| compound | case | method | remark | result |
|---|---|---|---|---|
| bilayer WSSe with the Se–Se interface (S–W–Se/Se–W–S) and AbA BcB stacking | biaxial strain of +4%, stacking sequence read from the bottom up, capital letters denote anions | DFT-LDA | not checked against measurements | theoretical band gap E$_g$ 0.75 eV |
| HfSe$_2$ monolayer on a polar single-layer CuBiP$_2$Se$_6$ substrate | √3×√3 supercell stacked on 1×1 with a 30° rotation, lattice mismatch taken up by the polar layer, whose dipole points away from the HfSe$_2$ on its side without Cu | HSE06 on r2SCAN+rVV10 geometries | not checked against measurements | theoretical band gap E$_g$ 1.30 eV |
| polar orthorhombic (Pca21) HfO2 with Eu on 12.5% of the cation sites and compensating vacancies on 3.12% of the O sites | stress-free, one quasi-random Hf28Eu4O62 cell, uniform polarization reversal with the polar and spacer layers swapping roles | HSE06 on r2SCAN+rVV10 geometries | 4f levels left out | theoretical band gap E$_g$ (at the transition state) 5.41 eV |
| anatase-type TiO$_2$ doped with 1 Ti-site Dy and 1 O-site F per 16 formula units | most stable of the configurations tested, unstressed, P1 space group | DFT-LDA | not checked against measurements; functionals give different space groups; 4f levels left out | theoretical band gap E$_g$ 2.13 eV |
| O-deficient antipolar orthorhombic (Pbca) HfO$_2$ with 3.12% of the O sites vacant, uncompensated | epitaxially matched to polar-phase (111) at 0% in-plane biaxial strain, oriented to minimize its own energy, Hf$_{32}$O$_{62}$ cell | DFT-LDA | not checked against measurements | theoretical band gap E$_g$ (counting any defect levels) 1.33 eV |
| ZrO$_2$ (polar orthorhombic, No. 29) doped with Y and V on 3.12% and 3.12% of the cation sites respectively | stress-free cell, one SQS of composition Zr$_{30}$YVO$_{64}$, uniform +P to -P reversal, polar ↔ spacer layers | HSE06 on r2SCAN+rVV10 geometries | - | theoretical band gap E$_g$ (at the transition state) 3.61 eV |
| polar orthorhombic (Pca21) ZrO2 with Se on 1.56% of the anion sites | stress-free, Zr32O63Se cell, uniform polarization reversal with the polar and spacer layers swapping roles | HSE06 on r2SCAN+rVV10 geometries | - | theoretical band gap E$_g$ (at the transition state) 4.43 eV |
| ZrO$_2$ + 3.12 at.% Zn (cation basis), orthorhombic Pbca, antipolar, with 1.56% of O sites empty to balance the dopant charge | Zr$_{31}$ZnO$_{63}$ SQS supercell, one configuration, matched to the polar phase's (111) plane at -2% biaxial strain, own lowest-energy orientation | HSE06 on r2SCAN+rVV10 geometries | not checked against measurements | theoretical band gap E$_g$ (counting any defect levels) 5.17 eV |
| Hf$_{0.5}$Zr$_{0.5}$O$_2$ + 6.25 at.% Lu (cation basis), orthorhombic Pbca, antipolar, with 1.56% of O sites empty to balance the dopant charge | Hf$_{15}$Zr$_{15}$Lu$_2$O$_{63}$ SQS supercell, one configuration, matched to the polar phase's (111) plane at 0% biaxial strain, own lowest-energy orientation | r2SCAN+rVV10 | not checked against measurements | theoretical band gap E$_g$ (counting any defect levels) 3.90 eV |
| polar orthorhombic (Pca21) ZrO$_2$ with N on 3.12% of the anion sites and compensating vacancies on 1.56% of the O sites | epitaxially matched to polar-phase (111) at +2% in-plane biaxial strain, oriented to minimize its own energy, Zr$_{32}$O$_{61}$N$_2$ cell | DFT-LDA | not checked against measurements | theoretical band gap E$_g$ (counting any defect levels) 3.25 eV |
| perovskite SrTiO$_3$ with 4 Sr replaced by Ca in a supercell of 8 formula units | single quasi-random structure, (111) layer under +2% equibiaxial strain, sp. gr. P1 | DD-PBE0 on r2SCAN+rVV10 geometries | not checked against measurements | theoretical band gap E$_g$ 3.69 eV |
| perovskite-type BaTiO$_3$ in which strontium replaces 4 of the barium atoms and zirconium replaces 4 of the titanium atoms in 8 formula units | single SQS, zero stress, space group P1 | HSE06 on r2SCAN+rVV10 geometries | not checked against measurements | theoretical band gap E$_g$ 4.18 eV |